Computed values

Task: estimate the DFT (r2SCAN) result for the (100) surface plane of tetragonal In3PAs2 in I-4m2 (6.4 Å film).
Answer: electron affinity 4.44 eV

Task: estimate the SevenNet-0 (machine-learned potential) result for a neutral N vacancy (site 3 of 3) in Ti2TaN3 in P-3m1 (48-atom cell, from the pure elements).
Answer: defect formation energy 1.86 eV

Q: What does optB88-vdW give for a neutral Al vacancy (site 1 of 4) in rhombohedral Al4HfZrC5 in R3m (33-atom cell, from the pure elements) (remark: doubtful: it includes the strain energy of another functional's geometry)?
A: The defect formation energy is 5.60 eV.

Q: What does EAM (force field) give for orthorhombic FeCoNi2 in Pmmm?
A: The bulk modulus is 162 GPa.

Q: What does SevenNet-l3i5 (machine-learned potential) give for cubic Si4GeC3 in P-43m?
A: The bulk modulus is 106 GPa.

Q: What does PET-OMat-S (machine-learned potential) give for Fe5PtNi4 in P4/mmm?
A: The volume is 11.8 Å³/atom.

Q: What does PW91 give for the (11-20) surface plane of rhombohedral CdMnSe2 in R3m (8.6 Å film)?
A: The calculated band gap is 0.47 eV.

Q: What does DFT-PBEsol give for the (100) surface plane of monoclinic CrPAs in C2/m (10.9 Å film) (remark: doubtful)?
A: The surface energy is 1.52 J/m2.